Ag2IrO4 (P2/m, monoclinic) by r²SCAN → volume 16.8 Å³ per atom
Lu2ReIr3 (P63/mmc, hexagonal) by r²SCAN → bulk modulus B0 228 GPa